Crystal; Symmetry; System; Theory; Remark; Result
InGaZnO4 in a low-density amorphous state at 4.75 g/cm³; -; "Zn atom (neighbours O at 1.86, 1.95, 2.00 and 2.18 Å; nearest metal Ga at 2.86 Å; 4.53 Å from the defect) at interstitial H (charge 0; as H on metal; nearest metals Zn at 1.6 Å, In at 2.1 Å, Zn at 3.2 Å, In at 3.5 Å and Ga at 3.6 Å)"; HSE06 on r2SCAN geometries; "a learned potential made the glass; the structure isn't a minimum in HSE06; the isotropic part lacks core polarization; this form is never the stable one in HSE06"; "a_iso(⁶⁷Zn) -2.8 MHz; ⁶⁷Zn hyperfine principal value (smallest in magnitude) -0.9 MHz; principal ⁶⁷Zn HFCC (middle in magnitude) -3.3 MHz; largest-magnitude principal component of the zinc-67 hyperfine interaction -4.4 MHz"
methylated amorphous SiO2 (a model of SiOCH), with 2.8 Si-CH3 and 1.4 OH per nm², carrying the product of O-H* + RuCpEt(CO)2 → O-RuEt(CO)2* + CpH; -; H2 adsorbed, 1.45 nm² cell; r2SCAN+rVV10; "one patch of a glass that a learned potential made; the adsorbed molecule has a nearly broken bond; the slab may have a lower form"; "Δμ per cell on adsorption (positive for positive end outward) 0.26 e Å; ZPE correction to E_ads 0.12 eV; harmonic entropy change of adsorption, ΔS_ads(250 °C, 1 bar) -128 J/(mol K)"
oxygen–ruthenium neutral-atom pair in isolation; -; state: lowest found, energy reference: free atoms; scalar-relativistic MP2; not checked against measurements; "interaction energy at a separation of 1.3 Å -0.296 eV; interaction energy at a separation of 1.4 Å -3.378 eV; interaction energy at a separation of 1.5 Å -4.755 eV"
Al/Co-terminated CoAl(110) with one Co atom 4.1 Å below the surface replaced by Cl; -; -; rev-vdW-DF2; -; "vertical offset of Cl above the highest atoms of the clean substrate -3.72 Å; Cl displacement from the ideal lattice site 0.58 Å; distance between Cl and the closest Al atom 2.32 Å; distance between Cl and the closest Co atom 2.38 Å; Bader charge on Cl -1.14 e; largest atomic displacement in the host lattice 0.40 Å"
monoclinic HfO2 (P21/c), 25% Zr on cation sites, with adjacent dopant planes stacked along the polar phase's c axis; -; σ = 0, Hf24Zr8O64 supercell; r2SCAN+rVV10; -; "average Bader charge per Zr atom 2.69 e; average Bader charge per Hf atom 2.72 e; average Bader charge per O atom -1.36 e"
the gas-phase reaction Y(OMe)3 → YH(OMe)2 + HCHO; -; -; PBE0-D3(BJ); "not checked against measurements; the saddle lies below the separated products"; "single-step barrier height in enthalpy at 298 K 189.4 kJ mol⁻¹; entropy change from reactants to transition state at 298 K and 1 bar, one step -22 J/(mol K)"
cubic Cu; Fm-3m; H interstitial (H_i), at 1 bar H2, assuming no compound formation; RPBE on rescaled r2SCAN geometries; -; "log₁₀ solubility of H (H/host atomic ratio) at 100 °C -10.9; log₁₀ solubility of H (H/host atomic ratio) at 400 °C -7.5; log₁₀ solubility of H (H/host atomic ratio) at 800 °C -5.9"
monoclinic Hf0.5Zr0.5O2, space group P21/c, doped with magnesium (3.12% of cation sites) and containing 1.56% compensating oxygen vacancies; -; in-plane cell vectors of the polar phase's (001) plane scaled by -3% biaxial strain, own orientation of lowest energy, one special quasi-random Zr16Hf15MgO63 cell; HSE06 on r2SCAN+rVV10 geometries; not checked against measurements; "HOMO offset relative to the polar Pca2_1 film, with levels aligned at the anions -0.07 eV; conduction band edge relative to that of the polar Pca21 film, with levels aligned at the anions -0.01 eV"
gas-phase reaction AsH2(hmds) → AsH + SiMe3(NHSiMe3); -; hmds: bis(trimethylsilyl)amido; PBE0-D3(BJ); not checked against measurements; "molar enthalpy of reaction, Δ_rH_m, at 298 K 121.2 kJ mol⁻¹; entropy change of the reaction at 298 K and 1 bar 167 J/(mol K)"
single Mo atom adsorbed on a pseudomorphic Re bilayer on Ru(0001); -; -; RPBE; "the same calculation in r2SCAN+rVV10 missed its lab check on metal adatoms; the added element's arrangement is assumed"; Ead, free-atom reference (negative for exothermic adsorption) -4.423 eV
Σ59 (3 3 10)[1-10] symmetric tilt grain boundary in bcc Ta; -; -; RPBE; "the same calculation in r2SCAN missed its lab check; may depend on the cell's size"; grain boundary energy 1.231 J/m^2
amorphous In-Ga-Zn oxide (In:Ga:Zn = 4:2:3); -; "O atom (bonded to 3 In and 1 Zn; 3.43 Å from the defect) at an O vacancy holding one H (charge +1; as H on metal; the missing O was bonded to 2 In and 1 Zn; nearest metals In at 2.0 Å, Zn at 2.1 Å, In at 2.1 Å, Ga at 3.5 Å and In at 3.5 Å)"; LAK on r2SCAN geometries; "such values missed their lab check; a learned potential made the glass"; ¹⁷O quadrupolar coupling constant C_Q 2.11 MHz
gaseous SiHFCl; -; name: chlorofluorosilyl radical; binary-encounter-Bethe (BEB) theory on Hartree-Fock orbitals with an ωB97M-V threshold; not checked against measurements; electron energy at the ionization cross section maximum 76 eV
otherwise unpassivated Si(001)-(2×1) with Ge in the topmost layer; -; "reaction GeH2* → GeH* + H* (decomposition of an adsorbed fragment; the group's H moves to a surface Ge atom that is two bonds from its site) bridging the two atoms of one dimer (Ge and Ge), 2.36 nm² surface cell"; rev-vdW-DF2//r2SCAN+rVV10; "r2SCAN+rVV10 missed its lab check on barriers; a lower path may exist; a state with two lone dangling bonds may have a lower, spin-polarized form"; "activation energy barrier (Ea) 0.84 eV; reverse activation barrier Ea(rev) 0.89 eV"
PH3* dissociation to PH2* + H* on the NiSi(111) surface exposing both Ni and Si; -; -; RPBE//rev-vdW-DF2; -; "forward barrier Ea,fwd, referenced to the adsorbed reactant 0.42 eV; apparent activation energy relative to the gas-phase reactant 0.10 eV"
trigonal CuNiSb2; P-3m1; -; r2SCAN; not checked against measurements; "λ 0.311; transport electron-phonon coupling constant λtr along a 0.320; λtr along the c axis 0.329; ω_log 12.6 meV"
GeSi3; P-4m2; Hf on Ge's site, an ordered alloy, with the pure elements as reservoirs; HSE06; "a hybrid suits this metal reservoir poorly; not checked against measurements"; "defect formation energy with EF halfway between the VBM and CBM 2.48 eV; favoured charge state with the Fermi energy at the middle of the band gap 0.00 e; E_f(q = 0, EF = E_VBM) 2.48 eV"
the gas-phase dissociation AlH2(NEt2)⁺ → AlH2 + NEt2⁺ (rearranged); -; -; ωB97M-V//ωB97X-D3(BJ); not checked against measurements; dissociation energy D_0 1.24 eV
Ir(111), with a quarter layer of O in fcc hollows (2×2); -; removal of one surface atom as Ir(g), 1.02 nm² surface cell; rev-vdW-DF2//r2SCAN+rVV10; "not checked against measurements; an upper bound"; lowest removal energy found among the sites, with any ligands supplied by the surface 8.60 eV
selenium–rhodium neutral-atom pair in isolation; -; state: lowest found, energy reference: free atoms; scalar-relativistic ωB97M-V; not checked against measurements; "interaction energy at a separation of 0.3 Å 9457.8 eV; interaction energy at a separation of 0.35 Å 6316.1 eV; interaction energy at a separation of 0.4 Å 4431.8 eV; interaction energy at a separation of 0.45 Å 3192.6 eV; interaction energy at a separation of 0.5 Å 2270.4 eV; interaction energy at a separation of 0.6 Å 1221.0 eV"
reactant complex of the gas-phase reaction HfCpCl3 + B(OH)(OSiH3)2 → Hf(OB(OSiH3)2)CpCl2 + HCl; -; "singlet; second reactant: a molecular model of boron's hydroxyl; surface modeled: silica"; r2SCAN-D4//ωB97X-D3(BJ); not checked against measurements; ΔH(298 K) relative to separated reactants -31.6 kJ mol⁻¹
a-In–Ga–Zn–O with cation ratio In:Ga:Zn = 1:2:1; -; "O atom (bonded to 1 Ga and 2 Zn; 3.32 Å from the defect) at interstitial H (charge -1; as H on metal; nearest metals Ga at 1.7 Å, In at 2.1 Å, In at 2.4 Å, Zn at 2.8 Å and In at 3.0 Å)"; HSE06 on r2SCAN geometries; "such values missed their lab check; a learned potential made the glass; usually not the lowest form at this charge; includes a lasting rearrangement of the glass"; ¹⁷O quadrupolar coupling constant C_Q 5.31 MHz
amorphous phase of Si2N2O; -; reaction Si-N + NH3 → Si-NH2 + H-N of one molecule with one Si-N bond, at one 1.87 Å Si–N bond selected for a low-energy product, attacked Si coordinated by 1 O and 3 N, leaving N by 3 Si at 89° and 153° to that bond; transition-state theory on r2SCAN+rVV10; "not checked against measurements; a learned potential made the glass; the highest of 2 saddles; no tunnelling or back reaction"; "common logarithm of the preexponential factor A in s⁻¹ (T = 25 °C, zero-point contribution included) 14.3; common logarithm of the rate constant in s⁻¹ at T = 400 °C, given a molecule neighboring the bond 5.7; log10 of the number of reactions per bond per second at 400 °C when equilibrated with the gas at 1 bar 0.1; common logarithm of the preexponential factor A in s⁻¹ (T = 400 °C, zero-point contribution included) 13.3; common logarithm of the rate constant in s⁻¹ at T = 900 °C, given a molecule neighboring the bond 8.6; log10 of the number of reactions per bond per second at 900 °C when equilibrated with the gas at 1 bar 2.0"
clean copper (111) versus OH-terminated amorphous HfO2 (6.7 OH/nm²); -; "initial uptake of HfI4 after the inhibitor 3-hexyne (100 Pa; a full layer wherever it stays), precursor supplied at 10 Pa"; transition-state theory on r2SCAN+rVV10 (no better than guessing on published processes); "this method missed its lab check on sticking probabilities; first steps on ideal surfaces, not a film's selectivity; one patch of a glass that a learned potential made; the limits are for a further step that takes 1 s or no time; this approach missed its lab check on selectivity; uptake on Cu(111) is rough; uptake on HfO2 may be too high"; "lower bound on log10 of the ratio of uptake rates, Cu(111) to HfO2, at 250 °C -6.2; lower bound on log10 of the ratio of uptake rates, Cu(111) to HfO2, at 350 °C -7.9; upper bound of log_10(r_Cu(111)/r_HfO2), r = uptake rate, at 250 °C 0.0; upper bound of log_10(r_Cu(111)/r_HfO2), r = uptake rate, at 350 °C 0.0"
amorphous In-Ga-Zn oxide (In:Ga:Zn = 4:1:1); -; "Ga atom (bonded to 4 O; 2.71 Å from the defect) at an O vacancy holding one H (charge -1; as H on metal; the missing O was bonded to 3 In and 1 Ga; nearest metals In at 1.6 Å, In at 1.7 Å, In at 2.5 Å, In at 3.3 Å and In at 3.4 Å)"; LAK on r2SCAN geometries; "such values missed their lab check; a learned potential made the glass; it may ionize in a larger cell; metals trap two of the electrons, and in HSE06 such forms are almost never as stable as charge +1"; ⁷¹Ga quadrupolar coupling constant C_Q 22.0 MHz
Si; -; N–vacancy pair (Vac_Si–N_Si), charge 0, spin 1/2, about Cs symmetry, nucleus: Si with 4 Si at 2.36 Å, 5.92 Å from the atom with the most spin, mean of 2 alike; PBEsol on HSE06 geometries; -; N↑ − N↓ in the atom's Voronoi cell 0.017 electrons
As vacancy near the interface of Al2O3 on cation-terminated In0.5Ga0.5As(001); -; 4.8 Å deep in In0.5Ga0.5As from its bottom cation-terminated (001) interface with Al2O3 (interface 2), site with 2 Ga and 2 In nearest neighbors; r2SCAN; "one site in one model; the defect moves or rebonds away from this site; includes a wider rearrangement of the stack; not converged with the cell's size; the same calculation in HSE06 missed its lab check"; effective U for charge state -2 -0.12 eV
amorphous-phase AlF3; -; ligand transfer F* + SiCl4 → Cl* + SiFCl3, which hands Cl to a top Al atom (originally bonded to 5 F), 1.39 nm² surface cell; transition-state theory on HSE06-D3(BJ)//r2SCAN+rVV10; "r2SCAN+rVV10 missed its lab check on barriers; a higher saddle may lie on the way; one site of one small amorphous model; the barrier may be largely the molecule's release from another site"; "lg(r/s⁻¹) per free surface site at 150 °C, starting from the gas at a pressure of 1 Torr -5.2; lg(r/s⁻¹) per free surface site at 250 °C, starting from the gas at a pressure of 1 Torr -4.1; lg(r/s⁻¹) per free surface site at 350 °C, starting from the gas at a pressure of 1 Torr -3.3; log10 of the rate constant (s⁻¹) from the adsorbed state at 150 °C -2.0; log10 of the rate constant (s⁻¹) from the adsorbed state at 250 °C 0.6; log10 of the rate constant (s⁻¹) from the adsorbed state at 350 °C 2.4"
interstitial Co atom in organosilicate glass (SiCOH) with CH3:Si = 1:1; -; charge state +1, averaged over cells; HSE06 on r2SCAN geometries; "not checked against measurements; the glass is a bond-switching model; a saddle is unconfirmed"; migration barrier over 10 Å from the lowest-energy site 0.91 eV
otherwise clean Si(001)-2×1 in which one P atom sits in the nearest like top site that has no bond to the site; -; reaction H* + H* → H2(g) (recombinative desorption) at neighbouring atoms of two dimers in one row (Si-H and Si-H), 2.36 nm² surface cell; RPBE//r2SCAN+rVV10; "r2SCAN+rVV10 missed its lab check on barriers; a bare dimer is flat rather than buckled in some state"; "activation energy barrier (Ea) 2.09 eV; reverse barrier from the adsorbed products 0.17 eV"
polar orthorhombic HfO2 (space group 29) with cation-site Ca at 3.12% and compensating O vacancies on 1.56% of the O sublattice; -; in-plane cell vectors of the polar phase's (001) plane scaled by -1% biaxial strain, own orientation of lowest energy, one special quasi-random Hf31CaO63 cell; HSE06 on r2SCAN+rVV10 geometries; not checked against measurements; calculated band gap Eg (counting any defect levels) 5.23 eV
a-In–Ga–Zn–O with cation ratio In:Ga:Zn = 2:1:3; -; O atom (neighbours Zn at 1.94 Å (which has 4 O), Zn at 2.03 Å (4 O), In at 2.10 Å (6 O), Zn at 2.13 Å (4 O)), quenched, defect-free, sample ID 2; LAK ΔSCF on r2SCAN geometries; "not checked against measurements; a learned potential made the glass"; O 1s binding energy relative to the average for oxygen in the defect-free film 0.02 eV